Mo3Al [Pm-3n], Bi atom occupying an Al lattice site
functional: r2SCAN
Bi Bader charge: -0.51 e
μ(Bi): 0 μ_B
trace of the relaxation volume tensor: 9.0 Å3
shortest Bi-Mo interatomic distance: 2.84 angstrom